1. L12 PdCu₃, biaxially strained by +1.6% in the (001) plane, cell otherwise fixed: PBEsol calculated band gap 0.00 eV [measured: unstrained PdCu3 (Fm-3m): band gap = 0 eV (a metal, no gap)]
2. rhombohedral InP₃ in R-3m, No. 166: WC calculated band gap 0.00 eV
3. hexagonal CoTe in P6₃/mmc, No. 194, at the lattice parameters of RhTe: HSE06 calculated band gap 0.00 eV
4. trigonal Cs₂RbCl₃ in P-3m1, No. 164: GW (G₀W₀@PBE) calculated band gap 7.66 eV
5. calcite-type ScBO₃: PBE calculated band gap 4.18 eV
6. NaCl-type LaTe: PBEsol calculated band gap 0.00 eV [measured: band gap = 0 eV (NaCl type, a metal, no gap)]
7. tetragonal InAl₂PAs₂ in I-4m2, No. 119, -0.75% equibiaxial strain in (001): LDA calculated band gap 1.21 eV
8. tetragonal MgZnO₂ in P-4m2, No. 115: HSEsol calculated band gap 3.57 eV [measured: Mg0.5Zn0.5O (alloy): band gap = 4.5 eV (film, metastable solid solution)]